Relaxed structures from a DFT study of Y on Al's site next to interstitial O in Al2O3 (R-3c)

They can include metastable forms, forms that only their symmetry keeps from distorting, and reference structures, such as a clean host or a free molecule. Many lattices were held, and may come from another functional. Learned potentials proposed many of the starting structures, and made any amorphous part.

A supercell with the defect (31 Al, 49 O and 1 Y atoms, charge +1, net moment 1 μB), relaxed in r2SCAN:
81
Lattice="4.7596 8.2438 0 9.5191 0 0 4.7596 -2.7479 -8.6642" pbc="T T T"
Al 9.435 0.06 -8.402
Al 14.325 0.061 -8.369
Al 11.901 4.117 -8.418
Al 16.641 4.119 -8.408
O 5.698 -1.346 -7.558
O 12.621 -0.147 -7.613
O 14.999 1.522 -7.567
O 8.06 2.769 -7.559
O 12.796 2.751 -7.553
O 10.239 4.023 -7.576
O 14.981 4.022 -7.582
O 12.619 5.613 -7.588
O 17.35 5.619 -7.569
O 10.344 -1.343 -7.522
O 7.856 -0.084 -7.529
O 10.228 1.51 -7.55
Al 11.889 1.348 -6.762
Al 9.53 5.512 -6.755
Al 7.125 1.412 -6.727
Al 14.243 5.482 -6.727
Al 7.141 -1.356 -6.263
Al 9.521 2.765 -6.26
Al 14.257 2.757 -6.268
Al 11.911 -1.403 -6.218
O 11.195 0.092 -5.479
O 6.379 2.634 -5.456
O 10.982 5.523 -5.458
O 4.041 -1.482 -5.421
O 8.786 -1.506 -5.419
O 6.407 0.126 -5.412
O 13.354 1.365 -5.428
O 8.801 4.218 -5.36
O 13.54 4.231 -5.417
O 15.729 5.479 -5.426
O 8.616 1.409 -5.349
O 11.13 2.644 -5.331
Al 4.769 0.007 -4.57
Al 9.548 -0.046 -4.641
Al 7.084 4.115 -4.586
Al 11.918 4.179 -4.579
Al 7.075 1.328 -4.113
Al 11.975 1.325 -4.132
Al 14.278 5.467 -4.096
Al 9.53 5.583 -4.13
O 3.337 -0.047 -3.271
O 8.112 -0.044 -3.286
O 10.413 0.947 -3.312
O 7.556 2.872 -3.304
O 10.599 4.42 -3.275
O 15.088 6.844 -3.269
O 10.272 7.029 -3.261
O 5.452 1.262 -3.238
O 12.576 2.856 -3.23
O 5.604 4.137 -3.223
O 7.905 5.332 -3.239
O 12.695 5.42 -3.228
Y 9.56 2.75 -2.783
Al 4.717 2.75 -2.394
Al 7.217 6.807 -2.411
Al 11.905 6.871 -2.415
Al 9.671 -0.247 -2.035
Al 4.736 0.003 -1.937
Al 7.059 4.108 -1.89
Al 11.935 4.189 -1.898
O 7.992 1.483 -1.452
O 1.716 -0.167 -1.085
O 4.003 1.485 -1.079
O 6.405 5.601 -1.058
O 11.173 5.637 -1.058
O 8.614 6.842 -1.094
O 13.358 6.87 -1.081
O 6.349 -0.124 -1.038
O 6.088 2.794 -1.02
O 11.039 2.801 -0.998
O 3.999 4.039 -1.041
O 8.724 3.976 -1.01
O 9.219 1.217 -0.943
Al 2.385 1.358 -0.232
Al 4.755 5.511 -0.22
Al 9.507 5.492 -0.242
Al 6.87 1.396 -0.08

A supercell with the defect (31 Al, 49 O and 1 Y atoms, charge +1, net moment 1 μB), relaxed in HSE06:
81
Lattice="4.7596 8.2438 0 9.5191 0 0 4.7596 -2.7479 -8.6642" pbc="T T T"
Al 9.43 0.064 -8.401
Al 14.328 0.071 -8.358
Al 11.899 4.117 -8.419
Al 16.636 4.121 -8.408
O 5.693 -1.346 -7.563
O 12.621 -0.148 -7.614
O 15.001 1.527 -7.564
O 12.796 2.75 -7.555
O 8.059 2.772 -7.56
O 10.238 4.024 -7.577
O 14.978 4.022 -7.58
O 12.616 5.614 -7.589
O 17.346 5.62 -7.568
O 10.337 -1.34 -7.516
O 7.851 -0.082 -7.53
O 10.227 1.511 -7.549
Al 11.888 1.349 -6.764
Al 9.528 5.511 -6.757
Al 7.128 1.416 -6.725
Al 14.239 5.482 -6.727
Al 7.14 -1.354 -6.264
Al 9.522 2.768 -6.26
Al 14.258 2.759 -6.266
Al 11.911 -1.406 -6.212
O 11.196 0.092 -5.48
O 6.379 2.632 -5.452
O 10.981 5.525 -5.46
O 4.042 -1.48 -5.42
O 8.786 -1.507 -5.419
O 6.407 0.127 -5.411
O 8.615 1.409 -5.354
O 13.353 1.365 -5.428
O 8.802 4.22 -5.362
O 13.539 4.231 -5.416
O 15.73 5.475 -5.425
O 11.13 2.645 -5.331
Al 4.771 0.01 -4.568
Al 9.546 -0.044 -4.649
Al 7.087 4.11 -4.582
Al 11.918 4.181 -4.579
Al 7.078 1.327 -4.11
Al 11.976 1.324 -4.131
Al 14.28 5.463 -4.094
Al 9.531 5.585 -4.132
O 3.339 -0.046 -3.27
O 8.117 -0.045 -3.285
O 10.408 0.95 -3.316
O 7.573 2.867 -3.3
O 10.601 4.422 -3.278
O 15.098 6.839 -3.276
O 10.274 7.03 -3.261
O 5.454 1.263 -3.238
O 12.575 2.856 -3.228
O 5.609 4.133 -3.223
O 7.909 5.33 -3.238
O 12.697 5.419 -3.227
Y 9.572 2.757 -2.782
Al 4.717 2.749 -2.395
Al 7.225 6.805 -2.412
Al 11.906 6.871 -2.416
Al 9.679 -0.263 -2.049
Al 4.741 0.002 -1.932
Al 7.059 4.107 -1.889
Al 11.937 4.188 -1.891
O 8.004 1.469 -1.434
O 1.714 -0.168 -1.088
O 4.003 1.486 -1.079
O 6.406 5.601 -1.058
O 11.172 5.636 -1.058
O 8.614 6.842 -1.094
O 13.361 6.868 -1.084
O 6.352 -0.121 -1.037
O 9.195 1.202 -0.953
O 6.089 2.792 -1.018
O 11.027 2.794 -1.005
O 4 4.039 -1.041
O 8.726 3.971 -1.01
Al 2.382 1.36 -0.237
Al 4.755 5.512 -0.221
Al 9.506 5.493 -0.243
Al 6.853 1.396 -0.073

A supercell with the defect (31 Al, 49 O and 1 Y atoms, charge +1, net moment 1 μB), relaxed in PBEsol:
81
Lattice="4.7596 8.2438 0 9.5191 0 0 4.7596 -2.7479 -8.6642" pbc="T T T"
Al 9.439 0.056 -8.4
Al 14.32 0.056 -8.364
Al 11.902 4.117 -8.416
Al 16.642 4.118 -8.406
O 5.702 -1.347 -7.555
O 12.62 -0.148 -7.611
O 10.227 1.51 -7.551
O 14.999 1.523 -7.566
O 8.061 2.767 -7.56
O 12.799 2.751 -7.555
O 10.239 4.021 -7.577
O 14.982 4.02 -7.583
O 12.62 5.613 -7.587
O 17.35 5.62 -7.574
O 10.349 -1.341 -7.522
O 7.855 -0.087 -7.531
Al 11.889 1.351 -6.763
Al 9.527 5.51 -6.758
Al 7.127 1.41 -6.728
Al 14.245 5.482 -6.732
Al 7.141 -1.359 -6.258
Al 9.521 2.765 -6.257
Al 14.258 2.756 -6.266
Al 11.908 -1.399 -6.222
O 11.194 0.097 -5.475
O 6.382 2.633 -5.453
O 10.978 5.519 -5.455
O 4.04 -1.482 -5.424
O 8.786 -1.508 -5.418
O 6.408 0.126 -5.413
O 13.353 1.365 -5.429
O 8.8 4.222 -5.365
O 13.541 4.231 -5.417
O 15.726 5.481 -5.43
O 8.614 1.408 -5.348
O 11.132 2.641 -5.335
Al 4.768 0.007 -4.574
Al 9.548 -0.047 -4.639
Al 7.087 4.119 -4.592
Al 11.915 4.175 -4.58
Al 7.078 1.325 -4.109
Al 11.972 1.328 -4.128
Al 14.275 5.468 -4.098
Al 9.526 5.58 -4.129
O 3.335 -0.046 -3.271
O 8.111 -0.048 -3.289
O 10.408 0.954 -3.302
O 7.556 2.876 -3.302
O 10.592 4.413 -3.269
O 15.085 6.85 -3.274
O 10.268 7.029 -3.262
O 5.451 1.262 -3.239
O 12.574 2.858 -3.23
O 5.607 4.138 -3.224
O 7.902 5.33 -3.241
O 12.691 5.417 -3.228
Y 9.554 2.747 -2.762
Al 4.718 2.75 -2.397
Al 7.214 6.809 -2.414
Al 11.9 6.872 -2.415
Al 9.665 -0.24 -2.026
Al 4.734 0.002 -1.935
Al 7.063 4.109 -1.887
Al 11.934 4.188 -1.901
O 8.006 1.499 -1.47
O 1.719 -0.166 -1.084
O 4.005 1.487 -1.079
O 6.405 5.605 -1.06
O 11.173 5.637 -1.058
O 8.613 6.841 -1.093
O 13.353 6.869 -1.08
O 6.348 -0.13 -1.041
O 6.09 2.795 -1.023
O 11.039 2.806 -0.995
O 4.001 4.036 -1.044
O 8.726 3.974 -1.009
O 9.231 1.224 -0.926
Al 2.385 1.359 -0.231
Al 4.756 5.51 -0.222
Al 9.508 5.489 -0.243
Al 6.88 1.393 -0.095

A supercell with the defect (31 Al, 49 O and 1 Y atoms, charge +1, net moment 1 μB), relaxed in RPBE:
81
Lattice="4.7596 8.2438 0 9.5191 0 0 4.7596 -2.7479 -8.6642" pbc="T T T"
Al 9.439 0.057 -8.4
Al 14.321 0.057 -8.369
Al 11.903 4.117 -8.416
Al 16.641 4.117 -8.405
O 5.699 -1.345 -7.554
O 12.623 -0.145 -7.612
O 15 1.519 -7.567
O 8.058 2.768 -7.558
O 12.793 2.75 -7.554
O 10.241 4.025 -7.576
O 14.983 4.023 -7.582
O 12.622 5.61 -7.587
O 17.353 5.615 -7.571
O 10.346 -1.341 -7.522
O 7.858 -0.082 -7.53
O 10.229 1.507 -7.548
Al 11.889 1.349 -6.764
Al 9.528 5.511 -6.758
Al 7.126 1.411 -6.728
Al 14.245 5.481 -6.732
Al 7.141 -1.358 -6.259
Al 9.522 2.765 -6.257
Al 14.257 2.757 -6.267
Al 11.909 -1.4 -6.222
O 11.193 0.093 -5.476
O 6.378 2.636 -5.454
O 10.983 5.52 -5.456
O 4.038 -1.477 -5.424
O 8.784 -1.505 -5.419
O 6.405 0.123 -5.414
O 13.357 1.366 -5.429
O 8.798 4.218 -5.362
O 13.538 4.227 -5.417
O 15.731 5.48 -5.43
O 8.619 1.41 -5.345
O 11.128 2.646 -5.33
Al 4.768 0.008 -4.574
Al 9.549 -0.047 -4.64
Al 7.086 4.118 -4.592
Al 11.915 4.177 -4.579
Al 7.077 1.322 -4.11
Al 11.974 1.328 -4.129
Al 14.275 5.468 -4.099
Al 9.525 5.584 -4.13
O 8.107 -0.052 -3.293
O 3.332 -0.047 -3.271
O 10.413 0.953 -3.3
O 7.554 2.873 -3.303
O 10.591 4.422 -3.266
O 15.089 6.845 -3.274
O 10.272 7.028 -3.263
O 5.453 1.266 -3.239
O 12.575 2.854 -3.229
O 5.602 4.138 -3.224
O 7.905 5.333 -3.24
O 12.695 5.421 -3.227
Y 9.556 2.75 -2.78
Al 4.717 2.751 -2.397
Al 7.215 6.809 -2.413
Al 11.9 6.87 -2.415
Al 9.666 -0.244 -2.026
Al 4.734 0.003 -1.935
Al 7.063 4.109 -1.887
Al 11.934 4.188 -1.898
O 8 1.492 -1.476
O 1.72 -0.165 -1.083
O 4.003 1.483 -1.079
O 6.404 5.601 -1.059
O 11.171 5.633 -1.056
O 8.618 6.841 -1.094
O 13.356 6.868 -1.079
O 6.345 -0.128 -1.039
O 6.092 2.798 -1.02
O 11.041 2.805 -0.999
O 3.999 4.04 -1.042
O 8.725 3.978 -1.012
O 9.228 1.214 -0.92
Al 2.384 1.359 -0.233
Al 4.756 5.51 -0.221
Al 9.507 5.488 -0.245
Al 6.88 1.394 -0.093
